{"formula": "diamond cubic Si", "case": "substitutional Ta impurity (TaSi), charge 0, spin 1/2, about D2d symmetry, nucleus: Si with 3 Si at 2.35 Å and 1 Ta at 2.51 Å, 2.51 Å from the atom with the most spin, mean of 4 alike", "xc": "PBEsol on HSE06 geometries", "remark": "the isotropic part lacks core polarization", "²⁹Si isotropic hyperfine coupling constant [MHz]": 20.2, "²⁹Si dipolar hyperfine coupling T (A∥ = a_iso + 2T) [MHz]": 0.51}
{"formula": "3C-SiC", "sg": "F-43m", "case": "interstitial C, 3C polytype, charge 0, spin 1, about D2d symmetry, nucleus: Si with 4 C at 1.85 to 1.89 Å, 4.37 Å from the atom with the most spin, mean of 8 alike", "xc": "DD-PBE0 on HSE06 geometries", "remark": "the isotropic part lacks core polarization", "²⁹Si isotropic hyperfine coupling constant [MHz]": -7.87, "²⁹Si dipolar hyperfine coupling T (A∥ = a_iso + 2T) [MHz]": -0.78}
{"formula": "beta-Si3N4", "sg": "P63/m", "case": "N on Si's site, charge -2, spin 1/2, about C1 symmetry, nucleus: Si with 4 N at 1.71 to 1.74 Å, 2.52 Å from the atom with the most spin", "xc": "r2SCAN on HSE06 geometries", "remark": "the isotropic part lacks core polarization", "²⁹Si isotropic hyperfine coupling constant [MHz]": -52.4, "²⁹Si dipolar hyperfine coupling T (A∥ = a_iso + 2T) [MHz]": -3.49}
{"formula": "α-quartz SiO2", "sg": "P3221", "case": "pair made of As incorporated on the Si sublattice and B incorporated on the Si sublattice (AsSi–BSi), charge +1, spin 1/2, about C1 symmetry, nucleus: Si with 4 O at 1.60 to 1.65 Å, 3.32 Å from the atom with the most spin", "xc": "PBEsol on HSE06 geometries", "remark": "HSE06, which gave the structure, may spread the hole too far; the isotropic part lacks core polarization", "²⁹Si isotropic hyperfine coupling constant [MHz]": 11.1, "²⁹Si dipolar hyperfine coupling T (A∥ = a_iso + 2T) [MHz]": -0.64}